DFT results

harmonic transition-state theory on r²SCAN+rVV10//rev-vdW-DF2 gives the surface reaction CH2CO_ads → CH2_ads + CO_ads over Ru(10-15) (remark: the same calculation in rev-vdW-DF2 missed its lab check on barriers; the saddle is mainly another motion than the bond's breaking) a log10 of the forward rate constant in s⁻¹ at 200 °C of 5.1, a log10 of the forward rate constant in s⁻¹ at 300 °C of 6.7, a log10 of the forward rate constant in s⁻¹ at 400 °C of 7.8, a log10 of the reverse reaction rate per site in s⁻¹ at unit coverages and 300 °C of -0.3 and a log10 of the probability of reaction per surface impingement from the gas at 300 °C of 0.0.